Calculated properties

optB86b-vdW+SOC run on RuCuAl (No. 129) finished: density of states within about 0.2 eV of the Fermi level = 0.732 states/eV per atom
SCAN+rVV10 run on W7Ag (No. 12) finished: density of states within about 0.2 eV of the Fermi level = 0.442 states/eV per atom
WC run on ScHfP2 (No. 166) finished: density of states within about 0.2 eV of the Fermi level = 0.359 states/eV per atom, mean Fermi velocity = 6.720 10⁵ m/s
LAK run on rock-salt GeC (Fm-3m) finished: density of states within about 0.2 eV of the Fermi level = 0.374 states/eV per atom, mean Fermi velocity = 6.981 10⁵ m/s, energy relative to the R3m structure = 1013 meV/atom
DFT-LDA run on In4N3As (No. 25) finished: density of states within about 0.2 eV of the Fermi level = 0.103 states/eV per atom
AM05+SOC run on Ag4NiAu (No. 123) finished: density of states within about 0.2 eV of the Fermi level = 0.475 states/eV per atom
SCAN+rVV10 run on Al4BSb5 (R3m) finished: density of states within about 0.2 eV of the Fermi level = 0.033 states/eV per atom
OFR2 run on LuNi2Si2 (No. 139) finished: density of states within about 0.2 eV of the Fermi level = 0.601 states/eV per atom
N12 run on MnS2 (R-3m), +3.6% biaxial strain in the (0001) plane finished: density of states within about 0.2 eV of the Fermi level = 0.326 states/eV per atom, mean Fermi velocity = 1.748 10⁵ m/s, spin polarisation near the Fermi level = -64.25 %, largest spin moment on one atom = 2.880 μB [experimental value: unstrained MnS2 (Pa-3): ordered moment 5 μB (for Mn, 4.2 K)]
hybrid DFT (HSE06) run on Ni3Si (Fm-3m) finished: density of states within about 0.2 eV of the Fermi level = 0.427 states/eV per atom, mean Fermi velocity = 7.199 10⁵ m/s
AM05 run on CrW2 (No. 12) finished: density of states within about 0.2 eV of the Fermi level = 0.592 states/eV per atom
r²SCAN+rVV10 run on Mo3Co3Al2 (No. 155) finished: density of states within about 0.2 eV of the Fermi level = 0.841 states/eV per atom
GAM run on hafnium digermanide (No. 70) finished: density of states within about 0.2 eV of the Fermi level = 0.323 states/eV per atom
hybrid DFT (HSE06) run on TaNbPt (Fmmm) finished: density of states within about 0.2 eV of the Fermi level = 0.577 states/eV per atom
hybrid DFT (HSE06) run on BaPdAgCd (No. 160) finished: density of states within about 0.2 eV of the Fermi level = 0.413 states/eV per atom, mean Fermi velocity = 6.521 10⁵ m/s
LDA+SOC run on CoCuAl2 (No. 123), constrained to the TiCuAl2 lattice finished: density of states within about 0.2 eV of the Fermi level = 0.734 states/eV per atom, largest spin moment on one atom = 0.088 μB, largest orbital moment on one atom, in size = 0.010 μB